{"formula": "CoAl4", "sg": "I4/mmm", "case": "sheared by +1.12% between the [110] and [001] axes", "xc": "hybrid DFT (HSE06)", "calculated bandgap energy [eV]": 0.0}
{"formula": "GeP2", "sg": "Pa-3", "xc": "DFT-PBEsol", "remark": "without LO-TO splitting", "highest-frequency Γ mode without LO–TO splitting [1/cm]": 471}
{"formula": "ZnSnAsSb", "sg": "R3m", "xc": "PET-OMat-S (machine-learned potential)", "lowest ω_opt(Γ) (< 0 if imaginary) [1/cm]": 30.14, "Tr(κL)/3 at 300 K [W/m-K]": 6.152, "lattice thermal conductivity perpendicular to the c axis at 300 K [W/m-K]": 7.672, "lattice thermal conductivity in the c direction at 300 K [W/m-K]": 3.114, "average κL at 300 K (isotopically pure) [W/m-K]": 6.272}
{"formula": "LuHgOS", "sg": "Cmme", "xc": "DFT-PBEsol", "DOS within ~0.2 eV of EF [states/eV per atom]": 0.640}
{"formula": "In5P2As2Sb", "sg": "Cm", "case": "uniaxially strained by +1.6% along [100]", "xc": "DFT (r2SCAN)", "strain energy per atom [meV/atom]": 2.071, "σ (uniaxial, tension positive) [GPa]": 1.451}
{"formula": "Ca2Hf3O8", "sg": "C2/m", "xc": "MACE-MPA-0 (machine-learned potential)", "remark": "without LO-TO splitting", "highest-frequency Γ mode without LO–TO splitting [1/cm]": 633}
{"formula": "LaRu2Si2N", "sg": "I4/mmm", "case": "uniaxially strained by -3% along [110]", "xc": "PET-OMat-S (machine-learned potential)", "strain energy per atom [meV/atom]": 7.701, "σ (uniaxial, tension positive) [GPa]": -5.064}
{"formula": "Cs2Rb2TlBr5", "sg": "C2", "xc": "HSE12s", "transverse wave speed cT in a polycrystalline solid [km/s]": 1.236, "elastic-constant Debye temperature TD [K]": 116.1}